DFT results

| compound | method | result |
|---|---|---|
| a-Ti0.50Si0.50/Si (wide contact sample 1, dopant: B_Si, plane 4, site 1, NN: 4 Si) | HSE06 + spin-orbit coupling | segregation energy E_seg from the bulk -1.00 eV; electron barrier height shift 0.352 eV |
| substitutional S on Si site 2 (1 Ge and 3 Si neighbors) in layer 3 of the a-Ti0.33(Si,Ge)0.67/Si0.5Ge0.5 interface (sample 4) | HSE06 + spin-orbit coupling | segregation energy E_seg from the bulk -1.25 eV; electron barrier height shift -0.201 eV |
| As_Si point defect in layer 2 of Si0.5Ge0.5/a-Ti0.62(Si,Ge)0.38 interface sample 2 (site 3, coordination environment: 1 Ti, 2 Ge, 2 Si) | HSE06 (VASP, unrelaxed, k points: 2) | segregation energy E_seg from the bulk -0.65 eV; electron barrier height shift -0.270 eV |
| P for Si in plane 1 (site 1, with 2 Ti, 1 Ge and 3 Si as neighbours) at a contact of amorphous Ti0.50(Si,Ge)0.50 on Si0.5Ge0.5, sample 4 | HSE06 + spin-orbit coupling | segregation energy E_seg from the bulk -0.98 eV; electron barrier height shift -0.046 eV |
| phosphorus dopant replacing silicon at site 1 of atomic plane 2 (coordinated by 4 Si) at the interface between silicon and amorphous Co0.50Si0.50, sample 2 | HSE06 (VASP, unrelaxed, k points: 2, spin: True) | segregation energy E_seg from the bulk -1.00 eV; electron barrier height shift -0.550 eV |
| Sn for Si in plane 5 (site 1, with 4 Si as neighbours) at a contact of amorphous Mo0.33Si0.67 on Si, sample 2 | HSE06 + spin-orbit coupling | segregation energy E_seg from the bulk 0.11 eV; electron barrier height shift -0.016 eV |
| substitutional Sn on Si site 1 (3 Ge and 1 Si neighbors) in layer 5 of the a-Ti0.50(Si,Ge)0.50/Si0.5Ge0.5 interface (sample 13) | HSE06 + spin-orbit coupling | segregation energy E_seg from the bulk 0.09 eV; electron barrier height shift -0.022 eV |
| Ga_Ge on the film side of the a-Ti0.50(Si,Ge)0.50/Si0.5Ge0.5 interface (site 13, coordinated by 8 Ti and 1 Si, sample 3) | HSE06 + spin-orbit coupling | segregation energy E_seg from the bulk -0.31 eV; electron barrier height shift -0.013 eV |
| antimony dopant replacing silicon at site 1 of atomic plane 4 (coordinated by 4 Si) at the interface between silicon and amorphous Mo0.33Si0.67, sample 2 | r²SCAN (our DFT code, on VASP's structure, k points: 4, spin orbit: False) | segregation energy E_seg from the bulk -0.54 eV; electron barrier height shift -0.807 eV |
| B for Ge in plane 1 (site 3, with 1 Ti, 2 Ge and 1 Si as neighbours) at a contact of amorphous Ti0.33(Si,Ge)0.67 on Si0.5Ge0.5, sample 2 | r²SCAN (VASP, relaxed, k points: 4) | segregation energy E_seg from the bulk 0.52 eV; electron barrier height shift -0.100 eV; V_doped − V_undoped -2.53 Å3 |
| gallium dopant replacing silicon at site 2 of atomic plane 2 (coordinated by 4 Si) at the interface between silicon and amorphous Ti0.33Si0.67, sample 4 | r²SCAN (VASP, unrelaxed, cutoff ev: 450, datasets: semicore, k points: 6) | segregation energy E_seg from the bulk -0.43 eV; electron barrier height shift 0.480 eV |
| phosphorus dopant replacing silicon at site 4 of atomic plane 3 (coordinated by 4 Si) at the interface between silicon and amorphous Ti0.50Si0.50, sample 14 | HSE06 + spin-orbit coupling | segregation energy E_seg from the bulk -0.91 eV; electron barrier height shift -0.110 eV |